First-principles data

According to HISS, Sn$_\text{Zr}$ (site 2 of 4) in rhombohedral Zr$_4$NbC$_2$N$_3$ in No. 160 (x_Sn = 25%) has an electronic DOS in a window of about ±0.4 eV centered on the Fermi energy of 0.138 states/eV per atom. At the mTASK level, hexagonal Ta$_4$GaGeC$_2$ in No. 187 shows an electronic DOS in a window of about ±0.4 eV centered on the Fermi energy of 0.332 states/eV per atom. According to hybrid DFT (HSE06), In substituting for Ga in Ca5PdGa2 in Fmmm (1 in 8) (remark: doubtful: it relaxed to a cell whose proportions differ from the given one's by over 8%) has an electronic DOS in a window of about ±0.4 eV centered on the Fermi energy of 0.583 states/eV per atom. At the hybrid DFT (HSE06) level, As$_\text{Ge}$ in hexagonal BaNi$_2$Ge in No. 194 (site fraction 1/8) shows an electronic DOS in a window of about ±0.4 eV centered on the Fermi energy of 0.509 states/eV per atom. At the vdW-DF-cx level, hexagonal BaMo$_3$Se$_3$ in No. 176 shows an electronic DOS in a window of about ±0.4 eV centered on the Fermi energy of 0.537 states/eV per atom. At the DFT (PBEsol) level, orthorhombic Ru$_2$Si in No. 62 shows an electronic DOS in a window of about ±0.4 eV centered on the Fermi energy of 0.783 states/eV per atom. According to r²SCAN+SOC, Pt$_\text{i}^{0}$ in triclinic Y$_4$PtGa$_3$ in No. 1 (32-atom simulation cell) has an electronic DOS in a window of about ±0.4 eV centered on the Fermi energy of 0.679 states/eV per atom. At the DFT (PBEsol) level, N$_\text{i}^{0}$ in trigonal NpH$_3$ in No. 164 (48-atom simulation cell) shows an electronic DOS in a window of about ±0.4 eV centered on the Fermi energy of 1.074 states/eV per atom, a net spin magnetic moment per cell of 0.002 μB and a max. atomic spin moment m$_s$ of 2.732 μB. At the DFT (LDA) level, 2H-NbS$_2$ shows an electronic DOS in a window of about ±0.4 eV centered on the Fermi energy of 0.720 states/eV per atom. According to DFT (PBEsol), rhombohedral Cu$_3$NiTe$_3$Se in No. 160 has an electronic DOS in a window of about ±0.4 eV centered on the Fermi energy of 0.698 states/eV per atom, a G$_{VRH}$ of 11.74 GPa, an isotropic Young's modulus in the Voigt–Reuss–Hill (VRH) scheme of 31.28 GPa, an ω$_{max}$(Γ) of the simulation cell of 236.8 cm⁻¹, a mixing energy relative to Cu$_3$NiTe$_4$ and Cu$_3$NiSe$_4$ in the P-43m structure of -5.880 meV per atom and a Poisson's ratio (Voigt–Reuss–Hill average) of 0.332. At the DFT (PBEsol) level, Si$_\text{Sc}^{0}$ in tetragonal Sc$_2$Pt$_4$AlSi$_3$ in No. 115 (40-atom simulation cell) shows an electronic DOS in a window of about ±0.4 eV centered on the Fermi energy of 0.494 states/eV per atom. At the HISS level, Li$_\text{Si}$ in tetragonal HfNi$_2$Si$_2$ in No. 139 (x_Li = 25%) shows an electronic DOS in a window of about ±0.4 eV centered on the Fermi energy of 0.418 states/eV per atom. At the hybrid DFT (HSE06) level, V$_\text{Pd}^{0}$ (site 1 of 2) in monoclinic Ba$_8$Pt$_2$Pd$_3$ in No. 12 (26-atom simulation cell) shows an electronic DOS in a window of about ±0.4 eV centered on the Fermi energy of 0.488 states/eV per atom. At the HISS level, Ti$_\text{Ca}$ (next to 3 Ca, 1 Mg and 12 Pd) in rhombohedral Ca$_3$MgPd$_8$ in No. 160 (site fraction 1/12) shows an electronic DOS in a window of about ±0.4 eV centered on the Fermi energy of 0.344 states/eV per atom, a spin polarization near E$_F$ of 4.93 %, a net spin magnetic moment per cell of 1.758 μB and a max. atomic spin moment m$_s$ of 1.279 μB. At the AM05 level, Ta$_\text{Zr}$ (16-fold site) in monoclinic ZrCuAl$_2$ in No. 12 (site fraction 1/9) shows an electronic DOS in a window of about ±0.4 eV centered on the Fermi energy of 0.306 states/eV per atom. At the DFT (PBEsol) level, Ca2IrRh3 in R-3m shows an electronic DOS in a window of about ±0.4 eV centered on the Fermi energy of 1.057 states/eV per atom. According to hybrid DFT (HSE06), monoclinic Zr$_2$Ta$_3$Si$_4$ in No. 14 has an electronic DOS in a window of about ±0.4 eV centered on the Fermi energy of 0.288 states/eV per atom. At the DFT (PBEsol) level, Al$_\text{Zn}$ in trigonal LaIrZn in No. 157 (site fraction 1/9) shows an electronic DOS in a window of about ±0.4 eV centered on the Fermi energy of 0.517 states/eV per atom. According to DFT (PBEsol), V$_\text{C}^{0}$ (site 3 of 3) in rhombohedral Ti$_3$Mo$_2$Al$_2$C$_3$ in No. 160 (40-atom simulation cell) has an electronic DOS in a window of about ±0.4 eV centered on the Fermi energy of 0.507 states/eV per atom. At the hybrid DFT (HSE06) level, Zn$_\text{In}$ in orthorhombic Ag$_5$In$_2$Sn in No. 47 (x_Zn = 25%) shows an electronic DOS in a window of about ±0.4 eV centered on the Fermi energy of 0.263 states/eV per atom. At the DFT (PBEsol) level, V$_\text{Al}^{0}$ in tetragonal Cu$_3$AlTe$_4$ in No. 121 (32-atom simulation cell) shows an electronic DOS in a window of about ±0.4 eV centered on the Fermi energy of 0.631 states/eV per atom. According to hybrid DFT (HSE06), monoclinic Ta$_4$Cr$_7$Mo in No. 10 (two widely spaced dopants) has an electronic DOS in a window of about ±0.4 eV centered on the Fermi energy of 0.626 states/eV per atom. According to DFT (PBEsol), Sn$_\text{Tl}$ in rhombohedral Y$_3$Tl in No. 166 ((111)-oriented, in-plane biaxial strain of +0.75%, 1 of 9 sites doped) has an electronic DOS in a window of about ±0.4 eV centered on the Fermi energy of 1.227 states/eV per atom. At the r²SCAN+rVV10 level, Cu$_\text{Mn}$ in orthorhombic MnFeCo$_3$Ni$_3$ in No. 47 (site fraction 1/4) shows an electronic DOS in a window of about ±0.4 eV centered on the Fermi energy of 0.736 states/eV per atom, a spin polarization near E$_F$ of -59.99 %, a net spin magnetic moment per cell of 52.16 μB and a max. atomic spin moment m$_s$ of 3.517 μB. At the DFT (r2SCAN) level, monoclinic MgPtAu$_6$ in No. 12 shows an electronic DOS in a window of about ±0.4 eV centered on the Fermi energy of 0.313 states/eV per atom. According to hybrid DFT (HSE06), tetragonal MgY$_2$Pd$_3$Al$_4$ in No. 115 has an electronic DOS in a window of about ±0.4 eV centered on the Fermi energy of 0.481 states/eV per atom. At the MVS level, V$_\text{Nb}^{0}$ (site 2 of 2) in rhombohedral TaNb$_4$C$_5$ in No. 166 (40-atom simulation cell) shows an electronic DOS in a window of about ±0.4 eV centered on the Fermi energy of 0.304 states/eV per atom. According to DFT (r2SCAN), As$_\text{Ge}$ (site 5 of 8) in rhombohedral Sn$_3$Si$_5$Ge$_8$ in No. 160 (site fraction 1/24) has an electronic DOS in a window of about ±0.4 eV centered on the Fermi energy of 0.129 states/eV per atom. At the r²SCAN-L level, cubic ZrPtPdIn in No. 216 shows an electronic DOS in a window of about ±0.4 eV centered on the Fermi energy of 0.576 states/eV per atom. According to hybrid DFT (HSE06), CuAl2-type FeGe$_2$ has an electronic DOS in a window of about ±0.4 eV centered on the Fermi energy of 0.259 states/eV per atom, a spin polarization near E$_F$ of 22.79 % and a max. atomic spin moment m$_s$ of 2.687 μB. In experiments on FeGe2 (I4/mcm), the ordered moment is 1 μB (for Fe, 4.2 K, approximate). At the DFT (LDA) level, NiAs-type PdTe (remark: doubtful) shows an electronic DOS in a window of about ±0.4 eV centered on the Fermi energy of 0.460 states/eV per atom. According to DFT (r2SCAN), Au$_\text{Pt}$ in L12 CrPt$_3$ in No. 221 (site fraction 1/24) has an electronic DOS in a window of about ±0.4 eV centered on the Fermi energy of 1.087 states/eV per atom, a spin polarization near E$_F$ of 49.95 %, a net spin magnetic moment per cell of 23.7 μB and a max. atomic spin moment m$_s$ of 3.200 μB.